ordered BaZr0.5Ti0.5O3 (Fm-3m), neutral interstitial barium, 30-atom supercell, referenced to the pure elements by PBE (remark: doubtful: it includes the strain energy of another functional's geometry) -> E_f 13.75 eV
K(110) slab (Im-3m), 11.2 Å thick film by PBE -> surface formation energy 0.11 J/m²; vs experiment: K (bcc, Im-3m): mean surface energy = 0.149 J/m²
HfZrCN (P3m1), selenium replacing nitrogen, on 1 of 9 sublattice sites by LDA -> density of states within about 0.4 eV of the Fermi energy 0.320 states/eV per atom
NaBiO2(001) slab (P21/m), 12.9 Å thick film by PBE (remark: doubtful: the cells may differ in a second way, such as a distortion that only some of them made, so their differences needn't come from the stated change) -> electron affinity (EA) 2.21 eV
LuScSbBi(11-20) slab (R3m), 8.6 Å thick film by LDA -> density of states within about 0.2 eV of the Fermi energy 0.305 states/eV per atom
SnO2 (P-3m1), sheet, 2 layers by PBE+rVV10L -> electron affinity (EA) 6.09 eV; vs experiment: SnO2 (P42/mnm): electron affinity = 4.8 eV
YScO3(11-20) slab (P3m1), 3.5 Å thick film by PBEsol -> theoretical lowest direct band-gap energy E_dir 3.420 eV
Janus SnSSe (P3m1) by r2SCAN+rVV10 -> theoretical lowest direct band-gap energy E_dir 1.623 eV
V2B3(001) slab (Cmcm), 8.9 Å thick film by r2SCAN (remark: doubtful: it includes the strain energy of another functional's geometry) -> surface formation energy 3.70 J/m²
ordered TiS0.5Se1.5 (P3m1), iodine replacing selenium (site 2 of 3), on 1 of 12 sublattice sites by PBE+D3(BJ) -> cell parameter a 3.464 Å, lattice constant c 11.85 Å, ⟨dNN⟩ (dopant site, 3-fold coordination) 2.776 Å, relative change in mean atomic volume 3.332 %
TiNbO4(010) slab (Cmmm), 10.2 Å thick film by WC -> work function 4.52 eV
cubic CaF2, oxygen replacing fluorine, on 1 of 32 sublattice sites by PBEsol -> substitution energy E_sub 4.61 eV